Calculations on In substituting for Ga (site 2 of 2) in CaGa4O7 in C2/c (1 in 8) with HSE06 hybrid DFT (remark: doubtful: it includes the strain energy of another functional's geometry) yield a substitutional energy of 1.56 eV.
With HSE06 hybrid DFT, we obtain for the point defect Rh_Ir in CsCl-type IrAl (site fraction 1/16) a substitutional energy of -0.38 eV.
With PET-MAD-S 1.6 (machine-learned potential), we obtain for the point defect Cd_Ga (site 4 of 4) in Ga2AsSb in P1, #1 (site fraction 1/16) a substitutional energy of 0.71 eV.
Calculations on the point defect Pb_In in AgInSe2 (AISe) in R-3m, #166 (site fraction 1/7) with r2SCAN meta-GGA yield a substitutional energy of 0.38 eV.